Computed values

PBE0-D3(BJ)//ωB97X-D3(BJ) predicts that electron-impact ion-pair formation from gas-phase GeCl2Br giving GeCl2⁺ and Br⁻ (remark: not checked against measurements) has a minimum energy thermochemically required for the reaction at 0 K of 8.28 eV. a collision-limit estimate on ωB97M(2)//PBE0-D3(BJ) predicts that the gas-phase reaction Si(SiMe3)F3 → SiF3 + SiMe3 (remark: not checked against measurements) has a log10 of an upper bound on the high-pressure rate constant in s⁻¹ at 200 °C of -20.8, a log10 of an upper bound on the high-pressure rate constant in s⁻¹ at 300 °C of -13.8 and a log10 of an upper bound on the high-pressure rate constant in s⁻¹ at 400 °C of -8.9.